Calculated properties

compound	space group	case	method	remark	result
cubic Ni$_{2}$SiO$_{4}$	Fd$\bar{3}$m	nickel-site carbon (C$_\text{Ni}$), 1 out of 16	DFT (r2SCAN)	-	calculated maximum gap around the Fermi energy 1.720 eV; calculated gap between the highest occupied and lowest unoccupied levels 1.720 eV
TiS2	R3m	sheet, 5 layers	HSE06+D3(BJ)	-	calculated minimum direct energy gap 1.485 eV
In2Au2Sn	P-3m1	(10-10) surface, 11.9 Å film	r2SCAN+SOC	-	surface energy γ 0.8 J m⁻²
YZnNiGe2	I-4m2	(100) surface, 4.0 Å film	DFT (LDA)	doubtful: it includes the strain energy of another functional's geometry	surface energy γ 1.5 J m⁻²
Hg5S3Se2	C2	(100) surface, 9.5 Å film	HISS+SOC	-	ionization potential 6.6 eV
ScCu2Al3	P6/mmm	-	DFT (PBEsol)	-	incompressibility 110 GPa
rhombohedral KPrO$_{2}$(11$\bar{2}$0) slab	R$\bar{3}$m	3.6 Å thick film	DFT (r2SCAN)	-	surface energy γ 0.6 J m⁻²
CdHgZn3Se5	Cm	-	DFT (PBEsol)	-	V/N 25 Å³/atom